Simulation summary

HfCr₄Al (space group F4̄3m) was studied in DFT-r2SCAN, where its unscreened plasma energy of free electrons equals 2.10 eV, its lowest plasmon equals 17.93 eV, its sunlight absorbed by an opaque piece equals 43 %, its daylight through a 10 nm film equals 19 % and its mean interband ε2 from 800 to 2500 nm equals 39.